DFT results

hexagonal MgTa$_2$N$_3$ (P6$_3$/mcm), copper in an interstitial position (Cu$_\text{i}$) by a hydrogen-like model (on r²SCAN's band mass) (remark: a hydrogen-like estimate) → E$_C$ − E$_D$ 0.00 eV, deepest defect level measured from the nearest band edge 0.00 eV
orthorhombic CsSnI$_3$ (Pnma) by HSE06 hybrid DFT → E$_{form}$ -1.0 eV atom⁻¹